{"compound": "gaseous AlH2(PH3)", "system": "name: dihydrido(phosphine)aluminium", "method": "ωB97X-D3(BJ)", "zero point energy (ZPE) [eV]": 1.074, "lowest harmonic frequency [cm-1]": 164, "maximum harmonic vibrational wavenumber [cm-1]": 2528}
{"compound": "Si vacancy on Si-terminated W5Si3-type W5Si3(100)", "system": "unreconstructed surface, lowest-energy termination", "method": "RPBE", "remark": "not checked against measurements; uses lower magnetic states in which it wasn't relaxed", "effective formation energy at 300 °C relative to the stoichiometric bulk crystal [eV]": 0.38}
{"compound": "bare (111)-oriented iridium surface", "system": "ordered monolayer of the thiol C8H18S (R-SH → RS* + ½ H2, R = octyl), 3.93 × 10¹⁴ molecules/cm², 1 per cell", "method": "rev-vdW-DF2", "remark": "not checked against measurements", "bare-substrate work function [eV]": 5.78}
{"compound": "amorphous HfO2 with 6.7 OH/nm²", "system": "full inhibitor layer of acetic acid (bound by AcOH + OH* → C2H3O2* + H2O), 1.19 nm² periodic slab, molecular surface concentration 6.7 nm⁻²", "method": "HSE06-D3(BJ)//r2SCAN+rVV10", "remark": "r2SCAN+rVV10 missed its lab check on layers' densities and losses; one patch of a glass that a learned potential made", "mean ΔE_r per molecule [eV]": -0.32, "re-adsorption reaction energy of the least strongly bound molecule [eV]": 0.10}